Simulation summary

Si segregated at the Σ7 (321)[-111] symmetric tilt grain boundary in fcc Ir, one Ir atom replaced by solute per 0.83 nm² of GB, 1.4 Å from the boundary plane
functional: DFT (r2SCAN)
remark: this method missed its lab check
energy of the segregated solute minus that of the solute on a substitutional site in bulk Ir: -0.35 eV